formula	space group	case	method	remark	E$_{surf}$ [J/m^2]	expt.
NiPdSi$_{2}$	Pmn2$_{1}$	(100)-oriented surface, 10.2 Å thick film	PET-OMat-S (machine-learned potential)	-	1.35	-
SeTe$_{5}$	P2	(100)-oriented surface, 17.4 Å thick film	PBEsol+D3(BJ)	doubtful: it includes the strain energy of another functional's geometry	0.88	-
CoNiSi$_{2}$	Pmm2	(110)-oriented surface, 4.3 Å thick film	PBEsol	-	1.54	-
BNbO$_{4}$	I4$_{1}$/amd	(110)-oriented surface, 6.7 Å thick film	PET-OMAD-S (machine-learned potential)	-	1.43	-
face-centered cubic Co	-	(111)-oriented surface, 14.2 Å thick film	MACE-MPA-0 (machine-learned potential)	-	2.26	Co (Fm-3m): mean surface energy = 2.282 J/m² (high temperature, near melting point)
D1a Ni$_{4}$W	-	(110)-oriented surface, 12.0 Å thick film	PET-OMat-S (machine-learned potential)	-	2.59	-
Lu$_{2}$N$_{3}$Y	Immm	(010)-oriented surface, 7.2 Å thick film	r2SCAN	-	1.27	-
GaP$_{6}$Sb	R3m	(11-20)-oriented surface, 7.3 Å thick film	r2SCAN	doubtful: it includes the strain energy of another functional's geometry	0.37	-
Rh	-	(110)-oriented surface, 8.0 Å thick film	PBEsol	-	2.84	-
PdSnZr	F-43m	(110)-oriented surface, 4.5 Å thick film	vdW-DF-cx	doubtful: it includes the strain energy of another functional's geometry	1.82	-
HfNi$_{2}$Si$_{2}$	I4/mmm	(100)-oriented surface, 7.4 Å thick film	r2SCAN	-	2.44	-
monoclinic O$_{2}$Zr	P2$_{1}$/c	(010)-oriented surface, 10.4 Å thick film	optB86b-vdW	doubtful: it includes the strain energy of another functional's geometry	2.76	O2Zr (monoclinic, P21/c): mean surface energy = 3.4 J/m² (surface enthalpy, anhydrous surface, averaged over facets, calorimetry on nanoparticles)